First-principles data

r²SCAN gives the carbon interstitial (C_i) in the vicinity of the SiO2–4H-SiC(11-20) interface (0.9 Å into the amorphous SiO2 from interface 1, bonded to 1 C + 1 O at charge +2, bonded to 1 O at charge -2) (remark: one site in one model; one charge is only metastable; includes a wider rearrangement of the stack; the defect moves or rebonds away from this site; not converged with the cell's size; its depth differs with its charge; the same calculation in HSE06 missed its lab check) a (0/-1) charge transition level above the VBM of 4H-SiC of 3.19 eV and a (0/-2) charge transition level above the VBM of 4H-SiC of 2.71 eV.